Task: estimate the rev-vdW-DF2 result for HfTeSe (P3m1, No. 156).
Answer: elongation of the equilibrium shape 1, flatness of the equilibrium shape 3.48, share of the equilibrium shape on its main form of face 57 %, mean surface energy of the equilibrium shape 0.35 J/m², formation energy of a 5 nm particle -0.969 eV per atom and sphericity of the equilibrium shape 0.73

Q: What does DFT (r2SCAN) give for corundum-type Mg<sub>4</sub>Ta<sub>2</sub>O<sub>9</sub>?
A: The elongation of the equilibrium shape is 1, the flatness of the equilibrium shape is 1.04, the share of the equilibrium shape on its main form of face is 45 %, the mean surface energy of the equilibrium shape is 1.32 J/m², the formation energy of a 5 nm particle is -2.998 eV per atom and the sphericity of the equilibrium shape is 0.92.

Task: estimate the DFT (r2SCAN) result for Sc<sub>5</sub>Ge<sub>4</sub> (Pnma, No. 62).
Answer: elongation of the equilibrium shape 1.02, flatness of the equilibrium shape 1, share of the equilibrium shape on its main form of face 24 %, mean surface energy of the equilibrium shape 1.328 J/m², formation energy of a 5 nm particle -0.722 eV per atom and sphericity of the equilibrium shape 0.96

Task: estimate the DFT (r2SCAN) result for Cu<sub>2</sub>SeCl (I-42d, No. 122) (remark: with most of the surface rearranged).
Answer: elongation of the equilibrium shape 1.04, flatness of the equilibrium shape 1, share of the equilibrium shape on its main form of face 37 %, mean surface energy of the equilibrium shape 0.26 J/m², formation energy of a 5 nm particle -0.329 eV per atom and sphericity of the equilibrium shape 0.95